## B-Ta₂O₅, B at the O position (BO), occupying 8f with 2 Ta neighbours at an average 1.92 Å
r2SCAN meta-GGA results
nearest-neighbour distance dNN of B (neighbour: O), charge -2: 1.42 Å
Δr(B) from the lattice site, q = -2: 1.28 Å
nearest-neighbour distance dNN of B (neighbour: O), charge -3: 1.45 Å
Δr(B) from the lattice site, q = -3: 1.30 Å

## Ge(111):Cl (1 ML Cl on the top Ge atoms) after adsorption of 21.7 O per nm², removal of one surface atom as GeO(g), surface area of 1.25 nm² per cell
HSE06//r²SCAN+rVV10 results
remark: not checked against measurements; a rebuilt layer, which a real surface needn't reach; an upper bound
removal energy of the most easily removed site found, with surface species providing any ligands: 7.15 eV

## pristine Rh(111), band of the antisymmetric Rh-O stretch of O bonded to C and three Rh (mixed with the skeletal bend at Rh bonded to O and 9 Rh; the higher in wavenumber of 2 such; one mode per cell) at the reacting site before the step OMe* + H* → MeOH (earlier: MeOH dissociates at a bond to H), in-plane cell area of 1.0 nm²
rev-vdW-DF2 results
remark: not checked against measurements
IR intensity per cell from the dynamic dipole normal to the surface: 0.1 km/mol

## gas-phase dissociative ionization e⁻ + LaCl2(NEt2) → LaCl(NEt2) + Cl⁺ + 2 e⁻
CCSD(T)//ωB97X-D3(BJ) results
remark: not checked against measurements
0 K thermochemical threshold energy: 18.20 eV

## cubic In₂O₃, O-Ti pair (Oᵢ–Ti(In)), charge +2, spin 1/2, on the In site with 6 O at a mean 2.19 Å, about C1 symmetry, nucleus: O with 1 O at 1.31 Å, 1 Ti at 2.09 Å and 1 In at 2.29 Å, 1.31 Å from the atom with the most spin
r²SCAN on HSE06 geometries results
remark: in a test radical the isotropic part was over 25% off the all-electron value
¹⁷O isotropic hyperfine coupling constant: -51.6 MHz
¹⁷O anisotropic hfi parameter (A∥ − a)/2: -68.9 MHz

## Sn_Pd in a-Pd₈₀Si₂₀, average over sites
r2SCAN meta-GGA results
remark: not checked against measurements; a learned potential made the glass; sites were chosen for an easy hop of the host's atom
energy barrier for hopping into an adjacent Pd vacancy: 0.18 eV

## 4H-SiC(0001) slab whose top-layer Si atoms are each capped with a single H, etch step (*C)3Si• + PF5(g) → (*C)3SiF + PF4(g) (the dangling bond taking F from PF5), simulation cell of 0.98 nm²
HSE06-D3(BJ)//r²SCAN+rVV10 with a ωB97M-V cluster correction results
remark: not checked against measurements; on the hexagonally stacked one of this polytype's two terraces
reactant adsorption energy (negative if bound): -0.22 eV
E(separated products) − E(separated reactants): -1.16 eV
adsorbed product complex energy with respect to the isolated reactants: -1.45 eV
desorption energy E_des of the volatile product: 0.28 eV

## β-Ga2O3 (C2/m) with B on 1.67% of the Ga sites (6.3×10²⁰ cm⁻³), periodic array of neutral dopants, site beside 4 O, at the undoped r2SCAN lattice, site symmetry m, no spin-orbit coupling
TASK on r²SCAN geometries results
remark: not checked against measurements; another form is close in energy, and other methods may prefer it
zone-folding-corrected conduction-band group velocity relative to the undoped band's, at the Fermi level that one electron per dopant would give: 0.99
spectral weight of the unfolded conduction band at the level corresponding to one electron per dopant: 98 %
contribution of boron orbitals to the conduction band at the hypothetical Fermi surface for one electron per dopant: 0.2 %
fraction of the conduction band on the replaced host atom prior to doping, at the filling level for one electron per dopant: 0.9 %

## boron diffusion from below toward the Mo(100) surface, from the preferred subsurface site in the top 2.15 Å to the preferred adsorption site, at 1.3 B atoms per nm²
rev-vdW-DF2 results
remark: not checked against measurements; a host atom moved far off its site; metastable, as a structure with a displaced host atom lies lower; the saddle leads to a state with a displaced host atom
overall classical barrier height (ZPE excluded): 0.56 eV
ZPE correction to the activation energy: -0.03 eV
pre-exp. factor (300 °C): 9.1e+12 s⁻¹

## reaction Ni(tmeda)Cl2* → Ni(CH3N(CH2)CH2CH2N(CH3)CH3)Cl2* + H* on Al/Ni-terminated NiAl(110), tmeda: tetramethylethylenediamine
harmonic transition-state theory on RPBE//rev-vdW-DF2 results
remark: may be bound too weakly, as this method favours another spin; the barrier may be too low, as DFT didn't follow the whole path
log10(k_rev/s⁻¹) at 300 °C, per site at unit coverages: 0.2

## Si-N bond breaking in silicon nitride (modeled by the cluster Si(NH₂)(OH)₂-NH₂) by an aqueous etchant of HF plus HCl, 3 extra explicit H2O, [preassociated etchant] = 1 M, associative alternative to the lowest-energy path found
PBE0-D3(BJ)/SMD//B3LYP-D4 results
remark: this method missed its lab check; ωB97M-V's Si-N barriers are far below those from measured etch rates
activation free energy at 25 °C (largest rise from the reactants or any earlier minimum): 51.8 kJ/mol

## non-crystalline In-Zn oxide of metal composition In:Zn = 1:3, Zn atom (neighbours O at 1.96, 2.05 and 2.08 Å; H at 1.75 Å; nearest metal Zn at 2.86 Å; 1.75 Å from the defect) at an O vacancy holding two H (charge 0; as two H on metals; the missing O was bonded to 3 In and 1 Zn; nearest metals In at 1.7 Å, Zn at 2.3 Å, In at 2.4 Å, In at 2.7 Å and In at 3.6 Å)
r2SCAN meta-GGA results
remark: such values missed their lab check; a learned potential made the glass
⁶⁷Zn quadrupole coupling constant (C_Q): -21.0 MHz
asymmetry parameter η of the electric field gradient tensor: 0.26